Simulation summary

Formula & Symmetry & Method & Calculated lowest direct G₀W₀ quasiparticle gap including SOC [eV] & Calculated G₀W₀+SOC gap difference E$_g$(direct) − E$_g$(fundamental) [eV] \\
\hline
KTl2TaS4 & I-42m & G0W0@r2SCAN (with r2SCAN's spin-orbit coupling added) & 3.57 & 0.17 \\
KBrO$_3$ (potassium bromate) & R3m & G0W0@r2SCAN (with r2SCAN's spin-orbit coupling added) & 6.46 & 0.00 \\
BaPb2S3 & I4/mmm & G0W0@r2SCAN (with r2SCAN's spin-orbit coupling added) & 1.45 & 0.00 \\
LiSeH & P41 & G0W0@r2SCAN (with r2SCAN's spin-orbit coupling added) & 5.22 & 0.00 \\